Relaxed structures from a DFT study of interstitial C near the interface of SiO2 on Si3N4

They can include metastable forms and reference structures, such as a clean host or a free molecule. Learned potentials proposed many of the starting structures, and made any amorphous part.

A periodic cell (CH22N162O150Si194, charge -1, net moment 1 μB), relaxed in HSE06:
529
Lattice="11.3 11.3 0 -11.3 11.3 0 0.0291 0.0511 25.4063" pbc="T T T"
O -5.017 10.148 0.124
Si -1.61 14.193 0.13
Si -4.461 8.63 0.228
O 6.271 10.15 0.17
Si 6.868 8.643 0.299
Si -8.088 9.729 0.304
Si 3.193 9.755 0.319
O 10.502 10.626 0.329
N 1.73 17.74 0.307
O -2.297 5.879 0.377
N 1.769 6.49 0.371
N -0.61 7.883 0.435
O -0.966 10.623 0.369
N -0.61 19.199 0.438
O -2.585 17.525 0.577
Si -1.7 2.249 0.708
O -0.092 14.489 0.721
N -7.125 8.364 0.808
O 4.968 17.224 0.785
O -0.249 2.946 0.947
N 4.166 8.417 0.864
N 1.644 9.292 0.857
N 1.666 20.56 0.859
O 4.878 6.011 0.976
Si 1.051 13.352 0.987
Si 1.121 2.025 1.073
N -7.536 11.149 1.077
N 3.756 11.171 1.093
Si 6.087 16.099 1.09
N -3.025 3.099 1.309
Si 5.481 10.93 1.302
Si -5.781 10.962 1.261
N -2.811 14.264 1.339
Si 3.416 15.092 1.332
Si -5.31 16.177 1.284
Si 3.425 3.832 1.383
Si -1.31 6.63 1.416
N -5.055 12.418 1.521
Si -1.356 18.034 1.5
N 6.241 12.357 1.636
O 2.481 13.803 1.642
O 2.513 2.537 1.71
N 5.039 14.82 1.74
N -4.686 7.966 1.812
N 9.231 12.171 1.844
N 6.621 7.986 1.89
Si 10.598 11.139 1.899
N -6.287 14.862 1.851
Si 1.47 17.429 1.94
N -0.12 5.525 2.015
Si 1.495 6.157 1.992
Si -0.9 11.124 1.955
N -0.177 16.877 2.014
Si -3.454 12.78 2.068
Si 7.747 12.907 2.099
N 0.648 0.892 2.23
N 0.42 12.314 2.177
N 2.653 16.252 2.314
N 2.65 4.967 2.369
N -4.223 5.288 2.433
Si -6.269 8.444 2.36
Si 5.02 8.453 2.419
N -2.405 11.6 2.409
N -4.2 16.567 2.536
Si 1.276 9.216 2.559
Si 1.299 20.5 2.558
Si -5.751 13.457 2.709
Si 5.487 13.474 2.738
Si -3.293 3.907 2.812
N -6.089 10.082 2.774
N 5.18 10.096 2.828
Si -3.243 15.134 2.776
Si -3.927 6.933 2.944
N -2.176 7.104 2.899
N -0.304 9.775 2.852
Si -7.54 11.033 2.871
Si 3.725 11.054 2.884
N -0.322 21.079 2.853
Si -3.907 18.229 3.019
N -2.165 18.485 3.011
H -1.034 20.376 3.008
N 1.473 7.564 3.089
H -1.023 9.096 3.061
N 1.465 18.849 3.055
N -4.21 13.829 3.371
N 7.046 13.863 3.428
Si -0.345 4.631 3.463
H 3.595 6.945 3.507
N -8.919 10.189 3.499
N 2.345 10.23 3.485
Si -0.36 15.964 3.463
H 3.583 18.261 3.46
N -6.986 12.568 3.631
N 4.266 12.592 3.635
N -1.834 3.857 3.744
N -6.905 7.516 3.676
N 4.391 7.521 3.731
N 0.834 14.775 3.741
N -1.833 15.215 3.746
Si 0.691 1.701 3.838
N 0.84 3.432 3.769
H -1.649 12.487 3.793
Si 0.59 13.051 3.804
Si 2.339 15.563 3.844
Si 2.341 4.25 3.882
H -1.585 1.893 4.122
N -0.855 1.281 4.453
Si -1.667 6.728 4.531
N -0.915 12.664 4.505
N -0.159 6.012 4.647
N -4.493 7.383 4.572
N 6.811 7.379 4.639
Si -1.653 18.023 4.619
Si 1.325 6.936 4.731
N 2.423 16.999 4.711
N -0.137 17.325 4.669
Si 1.338 18.237 4.709
N 2.391 5.679 4.759
N -9.346 12.446 4.895
N 1.885 12.475 4.869
N 3.399 3.53 5.014
N 3.39 14.84 4.987
N -2.88 5.562 5.12
Si -6.076 7.215 5.144
Si -9.414 10.722 5.083
Si 1.843 10.748 5.073
Si -7.775 13.165 5.091
Si 3.455 13.177 5.091
Si 5.226 7.218 5.195
H -3.9 13.747 5.181
H 7.406 13.77 5.205
N -2.848 16.86 5.211
Si -2.278 15.289 5.444
Si -2.286 4.031 5.462
N 0.301 10.4 5.685
N 0.319 21.719 5.672
N -2.056 7.787 5.845
Si -1.033 11.625 5.786
Si 10.269 11.608 5.783
Si -3.535 6.859 5.916
Si 3.292 16.301 5.944
N -2.051 19.082 5.921
Si 3.292 4.993 5.976
N 4.846 5.676 6.048
N -3.287 14.02 5.96
N 8.054 14.015 5.964
N 4.854 16.97 6.008
Si -3.529 18.147 5.981
N 1.834 7.706 6.227
N -8.241 10.152 6.235
N 3.043 10.157 6.208
N 1.85 19.012 6.202
N -2.388 10.687 6.287
N 8.907 10.685 6.286
H -0.392 16.186 6.321
H -0.47 5.011 6.372
H -5.756 10.67 6.419
H 5.533 10.692 6.394
N -6.25 8.278 6.546
N 5.037 8.295 6.579
N -1.088 15.512 6.615
N -1.141 4.309 6.66
N -7.131 12.838 6.681
N 4.136 12.842 6.665
Si -7.957 8.532 6.787
Si 3.324 8.544 6.8
Si -2.021 9.091 6.894
Si 4.255 11.139 6.94
Si -2.025 20.397 6.933
Si -7.027 11.137 6.962
N -0.577 0.856 7.318
N -0.575 12.151 7.327
N 2.267 5.174 7.389
N -4.316 6.56 7.391
Si 0.337 10.633 7.38
N 2.261 16.475 7.356
Si 5.777 16.577 7.417
N -4.333 17.869 7.446
Si 0.351 21.947 7.376
Si -3.851 13.795 7.546
Si 7.454 13.796 7.55
Si -5.531 16.578 7.458
N 6.048 14.847 7.638
Si 1.818 6.797 7.749
N -3.624 9.166 7.739
Si -3.335 10.901 7.743
Si 7.957 10.909 7.745
N -5.256 14.852 7.677
Si 1.819 18.1 7.725
Si -4.989 8.141 7.839
N 7.665 9.181 7.762
Si 6.296 8.153 7.87
N -4.522 12.172 7.92
N 6.775 12.178 7.906
N -0.558 9.282 7.964
N -0.549 20.605 7.967
N -9.677 11.516 8.144
N 1.62 11.496 8.141
Si -6.637 13.846 8.087
Si 4.66 13.846 8.06
Si -1.058 3.799 8.25
Si -1.048 15.076 8.223
N 0.573 3.161 8.283
N 3.147 7.702 8.334
N 0.588 14.446 8.293
N 3.154 18.996 8.315
Si 0.52 1.497 8.413
Si 0.529 12.785 8.417
N -2.387 2.721 8.512
N -2.388 14.015 8.509
Si 1.948 4.065 8.639
Si 1.951 15.368 8.617
N -7.095 10.845 8.692
N 4.203 10.84 8.673
N 4.889 16.845 8.834
N 4.872 5.545 8.871
N -8.048 14.383 8.885
N 3.261 14.396 8.864
N 0.582 18.261 8.934
N 0.577 6.951 8.956
N -2.439 11.166 9.185
N 8.852 11.179 9.186
Si -5.648 11.671 9.23
Si 5.644 11.667 9.217
Si 0.234 8.606 9.305
Si 0.243 19.912 9.297
Si 4.276 7.025 9.449
Si -8.71 10.973 9.426
Si 2.59 10.965 9.422
Si 4.287 18.319 9.423
N -5.694 8.149 9.452
N 5.59 8.16 9.48
N -1.083 4.855 9.601
Si -1.9 12.759 9.58
Si 9.398 12.766 9.586
N -1.079 16.16 9.558
H -6.053 16.293 9.631
H 5.256 16.283 9.591
N -6.219 13.154 9.71
N 5.08 13.156 9.683
N 1.692 9.547 9.869
N 1.695 20.852 9.863
N -0.221 1.262 9.972
N -0.219 12.552 9.975
H -1.945 4.868 10.124
H -1.946 16.176 10.071
N 1.703 4.827 10.177
Si 0.244 5.739 10.212
N 1.707 16.137 10.151
Si 0.243 17.041 10.182
N -4.846 10.651 10.297
N 6.443 10.662 10.304
Si -7.743 13.595 10.415
Si 3.557 13.599 10.389
Si -3.26 11.18 10.671
Si 8.031 11.191 10.674
N -8.898 12.293 10.669
N 2.408 12.293 10.656
Si -5.436 9.137 10.829
N -0.386 8.684 10.902
Si 5.855 9.148 10.852
N -0.388 19.984 10.89
N 3.858 6.493 11.046
H -2.493 7.049 11.05
N -2.863 12.872 10.986
N 8.438 12.882 10.99
N 3.86 17.793 11.016
H -2.497 18.345 11.025
Si 2.927 16.323 11.332
Si 0.655 0.852 11.364
Si 2.927 5.019 11.356
Si 0.656 12.143 11.366
Si 1.187 9.204 11.467
Si 1.181 20.509 11.459
N -7.626 14.773 11.713
N 3.692 14.785 11.675
Si -1.315 7.542 11.775
N -0.13 17.549 11.825
Si -1.321 18.837 11.756
N -0.13 6.25 11.851
O -4.259 8.735 11.91
O 7.046 8.738 11.914
N -6.83 9.17 11.901
N 4.469 9.171 11.937
N -2.597 10.741 12.218
N 8.707 10.748 12.216
Si -7.53 7.632 12.297
Si 3.769 7.631 12.331
N -10.343 10.67 12.272
N 0.98 10.668 12.281
N 2.042 8.005 12.407
N 2.045 19.31 12.391
Si -2.214 12.447 12.488
Si 9.097 12.455 12.487
N -0.503 1.581 12.594
N -0.516 12.854 12.596
O 2.236 5.409 12.787
O 2.235 16.712 12.766
Si 1.158 6.609 12.941
O -5.681 16.035 12.934
O 5.66 16.042 12.87
Si 1.156 17.913 12.917
Si -3.861 9.925 12.988
Si 7.452 9.922 12.993
N 6.102 11.041 13.044
N -5.204 11.054 13.03
Si -6.756 14.828 13.249
Si 4.591 14.831 13.186
N -1.665 8.175 13.326
Si -6.681 10.233 13.3
Si 4.62 10.234 13.337
N -1.682 19.463 13.307
H -1.111 9.002 13.512
O -8.02 11.124 13.51
O 5.473 13.537 13.521
H -1.116 20.282 13.5
O 3.277 11.123 13.557
O -5.863 13.541 13.59
N -6.619 7.036 13.718
O -3.234 12.905 13.693
O 8.075 12.907 13.688
N 4.674 7.044 13.762
Si -9.58 10.742 13.787
Si 1.715 10.725 13.813
Si -5.253 5.96 13.863
O -3.812 6.758 13.86
Si 6.536 12.429 13.948
Si -5.274 17.253 13.917
O -3.826 18.044 13.901
Si -4.777 12.431 13.958
O 1.345 14.227 14.029
Si 0.133 1.872 14.128
Si 0.158 13.145 14.11
O 1.206 3.068 14.19
O 0.861 6.867 14.527
Si -2.869 7.942 14.514
O 0.837 18.192 14.495
Si -2.865 19.234 14.519
O 3.616 3.726 14.611
N -3.724 9.432 14.64
N 7.595 9.434 14.644
O -10.357 11.859 14.619
O 3.685 15.011 14.559
O 1.567 9.395 14.684
O 0.875 11.794 14.655
O 1.547 20.725 14.672
N -6.446 9.524 14.875
N 4.872 9.532 14.916
O -1.021 2.153 15.2
Si -6.763 7.891 15.211
O -0.915 13.597 15.206
O -5.054 5.147 15.261
Si 4.548 7.902 15.258
Si 2.319 14.525 15.3
O -5.08 16.445 15.321
Si 2.263 3.275 15.413
Si 1.554 19.316 15.44
Si 1.566 7.997 15.471
O -4.907 11.811 15.468
O 6.401 11.826 15.465
Si -5.015 10.171 15.615
Si 6.317 10.183 15.625
O 3.083 7.601 15.85
O 3.069 18.895 15.792
O -2.175 7.749 15.957
O -2.144 19.054 15.952
O -8.84 13.161 16.236
O 2.455 13.156 16.216
O 1.545 15.648 16.211
O -5.647 7.368 16.292
O 5.673 7.378 16.333
O 1.536 4.335 16.457
Si -4.943 5.939 16.659
Si -4.917 17.251 16.709
Si -1.026 1.961 16.796
O -0.783 5.771 16.817
Si -0.972 13.365 16.8
O -0.717 17.107 16.825
O 0.853 8.224 16.892
O 0.867 19.541 16.875
O -2.492 12.971 17.096
Si -1.987 6.765 17.223
O -5.163 9.924 17.222
O 6.233 9.938 17.235
O 8.799 12.774 17.162
Si -1.942 18.078 17.223
O 0.135 0.958 17.269
O -3.463 6.073 17.307
O 0.127 12.294 17.281
Si 0.352 15.983 17.278
O -3.411 17.371 17.302
Si 0.217 4.64 17.397
Si -9.562 12.19 17.372
Si 1.735 12.195 17.369
O -0.722 3.345 17.53
O -9.29 10.571 17.491
O 1.974 10.567 17.492
O -0.585 14.711 17.571
O 5.491 16.369 17.662
O -5.75 16.414 17.767
Si 1.241 9.239 18.111
Si 1.269 20.541 18.101
O -6.565 14.101 18.422
O 4.745 14.064 18.369
Si -3.276 13.074 18.494
Si 8.019 13.051 18.538
O 7.334 14.518 18.529
O -1.624 7.471 18.648
Si 5.895 10.729 18.614
Si -5.429 10.76 18.591
O -4.401 11.97 18.581
O 4.436 11.414 18.713
O 6.88 11.971 18.724
O -8.988 12.874 18.725
O 2.349 12.852 18.721
O -3.974 14.527 18.656
Si 5.866 15.189 18.682
O 1.041 16.403 18.658
O -1.591 18.787 18.651
O -0.187 9.656 18.755
O -6.868 11.474 18.775
Si -5.439 15.21 18.78
O -0.157 20.963 18.753
O 0.593 5.064 18.894
Si 3.916 12.896 19.122
O 2.127 8.396 19.203
Si -7.432 12.945 19.152
O 2.179 19.701 19.174
Si -1.298 8.788 19.557
O -2.18 12.684 19.603
Si -1.276 20.109 19.561
O 9.084 12.782 19.711
O -2.713 9.522 19.781
O 8.596 9.516 19.809
O -5.223 9.846 19.917
O 6.081 9.802 19.934
O 5.859 15.959 20.093
O 3.852 6.538 20.194
O -5.512 15.939 20.211
O 3.93 17.859 20.198
Si 1.054 16.187 20.254
Si 2.588 18.755 20.449
Si 0.742 4.952 20.497
Si 2.528 7.448 20.478
O 2.183 15.094 20.61
O 1.844 3.792 20.729
O 4.102 13.304 20.675
O -7.37 13.397 20.698
O -0.358 15.569 20.779
O 1.419 17.673 20.818
O 1.329 6.42 20.905
Si -3.898 9.831 20.854
Si 7.401 9.802 20.883
Si 4.962 16.913 21.041
Si 4.85 5.612 21.098
O -0.68 8.651 21.063
Si -2.241 12.209 21.146
O -0.652 20.014 21.067
Si 8.999 12.267 21.242
O -0.643 4.536 21.287
O -3.587 11.33 21.447
Si 3.135 3.235 21.525
O -1.009 11.25 21.513
O 7.703 11.293 21.497
Si 3.383 14.49 21.511
O 10.274 11.342 21.59
O 2.913 8.403 21.737
O 2.893 19.721 21.719
O -5.417 6.563 21.927
O -2.114 13.645 21.884
O 3.998 4.535 21.961
O 5.752 6.561 22.014
O -4.006 8.742 22.04
O 8.983 13.682 22.032
Si -0.876 14.684 22.041
O 4.231 15.794 21.958
O 7.263 8.693 22.058
Si -0.427 9.879 22.131
Si -0.432 21.243 22.138
O -10.153 10.249 22.349
O 1.15 10.201 22.332
Si -1.263 3.548 22.464
O 0.313 13.798 22.655
O -8.642 13.766 22.835
O 2.917 13.751 22.847
Si -4.466 7.423 22.894
Si 6.771 7.4 22.937
O -0.014 2.701 23.015
Si -9.102 9.181 22.958
Si 2.211 9.164 22.971
O -1.356 15.8 23.102
O -3.2 6.5 23.311
O -3.298 17.739 23.374
O -1.128 9.471 23.516
O -1.155 20.784 23.502
Si 1.564 14.149 23.606
Si 1.407 2.954 23.702
O -2.006 4.321 23.678
O 1.519 15.834 23.661
O 1.463 4.629 23.771
O 1.282 8.117 23.793
O 1.255 19.444 23.778
O 3.648 17.822 24.004
O 3.688 6.543 24.076
O -8.079 9.806 24.055
O 3.224 9.811 24.069
C -1.977 15.514 24.269
N -5.228 7.785 24.379
Si -2.984 5.358 24.453
N 6.091 7.781 24.47
Si 2.533 5.514 24.63
Si 2.513 16.768 24.562
H 9.5 13.125 24.74
Si -3.168 16.785 24.697
O 1.493 13.11 24.846
O 1.491 1.898 24.924
O -4.398 4.764 25.033
H -1.582 12.881 24.968
Si -6.625 7.159 25.127
Si -1.389 9.289 25.105
Si -1.351 20.61 25.094
O 3.34 4.245 25.239
Si 4.673 7.192 25.226
O 3.333 15.52 25.194
O -4.559 16.127 25.225
O -2.902 8.823 25.254
Si 1.045 8.003 25.387
O 8.418 8.988 25.354
Si 1.046 19.286 25.37
